Simulation summary

compound	system	theory	remark	adsorption energy before reaction (negative if bound) [eV]	reaction energy (from the separated reactants to the separated products) [eV]	reaction energy (from the separated reactants to the separated products, at the best site found) [eV]	reaction energy (from the separated reactants to the adsorbed products, before desorption) [eV]	desorption energy of the gaseous product [eV]
Si(100)-(2×1), with one NH2 and one H on each dimer, and every NH2 on the same side of the row	reaction N-H* + HfCl4 → N-HfCl3* + HCl (first ligand exchange), 1.18 nm² cell	ωB97M-V//r2SCAN+rVV10	not checked against measurements	-2.04	0.37	-0.24	-0.73	1.10